First-principles data

amorphous Ta2O5 with 4.7×10¹⁴ OH/cm², H2O adsorbed on a full inhibitor layer of butanethiol (bound by BuSH + OH* → C4H9S* + H2O; 3.1 per nm²), 1.27 nm² cell, gas at 10 Pa by transition-state theory on HSE06-D3(BJ)//r²SCAN+rVV10 (remark: r2SCAN+rVV10 missed its lab check on layers' densities and losses; one patch of a glass that a learned potential made; the slab has a lower form) -> log10 θ_eq of the intact molecule at 250 °C, neglecting reactions -5.2
Si(100)-(2×1), with one H on each dimer atom, tetrakis(dimethylamido)hafnium adsorbed on a full inhibitor layer of butylphosphonic acid (bound by BuPO3H2 + H* → PC4H10O3* + H2; 5.1 per nm²), less one molecule per cell,, 1.18 nm² cell, gas at 10 Pa by transition-state theory on optB88-vdW//r²SCAN+rVV10 (remark: not checked against measurements; with estimated vibrations) -> log10 θ_eq of the intact molecule at 250 °C, neglecting reactions -6.7
amorphous SiO2 with 4.1×10¹⁴ OH/cm², bis(acetylacetonato)dicarbonylruthenium adsorbed on a full inhibitor layer of acetic acid (bound by AcOH + OH* → C2H3O2* + H2O; 3.4 per nm²), 1.45 nm² cell, gas at 10 Pa by transition-state theory on HSE06-D3(BJ)//r²SCAN+rVV10 (remark: not checked against measurements; crowded by its periodic images; one patch of a glass that a learned potential made; the slab has a lower form; with estimated vibrations) -> log10 θ_eq of the intact molecule at 250 °C, neglecting reactions -5.5
Si0.5Ge0.5(100)-(2×1), with one H on each dimer atom, SiH4 adsorbed, 1.22 nm² cell, gas at 10 Pa by transition-state theory on ωB97M-V//r²SCAN+rVV10 (remark: not checked against measurements; one random arrangement of the alloy) -> log10 θ_eq of the intact molecule at 250 °C, neglecting reactions -7.5